{"formula": "zeta-Fe2N-type V2C", "case": "S_i", "xc": "r2SCAN", "remark": "with one C atom pushed out of its site", "lattice volume expansion due to a single sulfur interstitial [Å3]": 13.5}
{"formula": "cubic Ta3Al2N", "sg": "P4_132", "case": "S_i", "xc": "r2SCAN", "lattice volume expansion due to a single sulfur interstitial [Å3]": 22.7, "change in total magnetization of the cell upon insertion of one S atom [Bohr magnetons]": 0.00}
{"formula": "rhombohedral Hf5Al2C3", "sg": "R-3m", "case": "S_i", "xc": "r2SCAN", "lattice volume expansion due to a single sulfur interstitial [Å3]": 2.3, "change in total magnetization of the cell upon insertion of one S atom [Bohr magnetons]": 0.00}
{"formula": "Hf3GaC", "sg": "Cmcm", "case": "interstitial S", "xc": "r2SCAN", "remark": "with one C atom pushed out of its site", "lattice volume expansion due to a single sulfur interstitial [Å3]": 15.4}
{"formula": "tetragonal MgRu2O6", "sg": "P4_2/mnm", "case": "S_i", "xc": "r2SCAN", "lattice volume expansion due to a single sulfur interstitial [Å3]": 15.5, "change in total magnetization of the cell upon insertion of one S atom [Bohr magnetons]": 0.00}
{"formula": "cubic ScHf3N4", "sg": "Pm-3m", "case": "S_i", "xc": "r2SCAN", "remark": "with one N atom pushed out of its site", "lattice volume expansion due to a single sulfur interstitial [Å3]": 24.0}
{"formula": "andalusite-type Al2GeO5", "case": "S_i", "xc": "r2SCAN", "lattice volume expansion due to a single sulfur interstitial [Å3]": 6.9, "change in total magnetization of the cell upon insertion of one S atom [Bohr magnetons]": 0.00}
{"formula": "CoNi7Si8", "sg": "P-1", "case": "interstitial S", "xc": "r2SCAN", "remark": "with one Si atom pushed out of its site", "lattice volume expansion due to a single sulfur interstitial [Å3]": 20.0}
{"formula": "monoclinic YAl3N4", "sg": "Cm", "case": "S_i", "xc": "r2SCAN", "lattice volume expansion due to a single sulfur interstitial [Å3]": 19.1, "change in total magnetization of the cell upon insertion of one S atom [Bohr magnetons]": 0.00}
{"formula": "rhombohedral Zr4CN3", "sg": "R-3m", "case": "S_i", "xc": "r2SCAN", "remark": "with one N atom pushed out of its site", "lattice volume expansion due to a single sulfur interstitial [Å3]": 21.2}
{"formula": "D03 TaW3", "case": "S_i", "xc": "r2SCAN", "lattice volume expansion due to a single sulfur interstitial [Å3]": 20.0, "change in total magnetization of the cell upon insertion of one S atom [Bohr magnetons]": 0.00}
{"formula": "orthorhombic Ti2GeSi3", "sg": "Pmmn", "case": "S_i", "xc": "r2SCAN", "lattice volume expansion due to a single sulfur interstitial [Å3]": 28.8, "change in total magnetization of the cell upon insertion of one S atom [Bohr magnetons]": 0.00}
{"formula": "Ni7PdSi8", "sg": "P-1", "case": "interstitial S", "xc": "r2SCAN", "lattice volume expansion due to a single sulfur interstitial [Å3]": 20.0, "change in total magnetization of the cell upon insertion of one S atom [Bohr magnetons]": 0.00}
{"formula": "rhombohedral Y5Zr3N8", "sg": "R-3m", "case": "S_i", "xc": "r2SCAN", "remark": "with one N atom pushed out of its site", "lattice volume expansion due to a single sulfur interstitial [Å3]": 25.6}
{"formula": "tetragonal ZrNbAl6", "sg": "P4/mmm", "case": "S_i", "xc": "r2SCAN", "lattice volume expansion due to a single sulfur interstitial [Å3]": 14.0, "change in total magnetization of the cell upon insertion of one S atom [Bohr magnetons]": 0.00}
{"formula": "tetragonal Al8Ge", "sg": "I4/mmm", "case": "S_i", "xc": "r2SCAN", "lattice volume expansion due to a single sulfur interstitial [Å3]": 32.5, "change in total magnetization of the cell upon insertion of one S atom [Bohr magnetons]": 0.00}